{"compound": "interface between crystalline Ni3Ti and HfO2", "method": "r2SCAN with HSE06 band edges", "remark": "a learned potential made the glass; doubtful", "hole barrier [eV]": 3.888}
{"compound": "interface between Ga0.8Nb0.2O1.7 and 4H-SiC", "method": "r2SCAN with hybrid band edges", "remark": "a learned potential made the glass", "hole barrier [eV]": 2.632}
{"compound": "interface between Ni3Sc and Al2O3", "method": "r2SCAN with HSE06 band edges", "remark": "a learned potential made the glass; doubtful", "hole barrier [eV]": 4.501}
{"compound": "crystalline Ti3WC4 on amorphous ZrO2 with 7 O/nm² between them", "method": "r2SCAN with HSE06 band edges", "remark": "a learned potential made the glass; doubtful", "hole barrier [eV]": 4.029}
{"compound": "interface between crystalline Ti3AlC4 and ZrO2", "method": "r2SCAN with HSE06 band edges", "remark": "a learned potential made the glass; doubtful", "hole barrier [eV]": 4.248}
{"compound": "interface between Co3Hf and SiO2", "method": "r2SCAN with HSE06 band edges", "remark": "a learned potential made the glass; doubtful", "hole barrier [eV]": 5.395}
{"compound": "interface between crystalline Ni and HfO2", "method": "r2SCAN with HSE06 band edges", "remark": "a learned potential made the glass; doubtful", "hole barrier [eV]": 3.555}
{"compound": "interface between SiO2 and 4H-SiC", "method": "r2SCAN with hybrid band edges", "remark": "a learned potential made the glass", "hole barrier [eV]": 3.523, "expt.": "the interface of SiO2 with SiC (4H): valence band offset 2.9 eV (SiC's edge is the higher, (0001) face, internal photoemission)"}